Computed values

At the HSE06 level, CoRhCl6 (space group #148) (under 12 GPa pressure) shows a calculated band gap of 1.70 eV.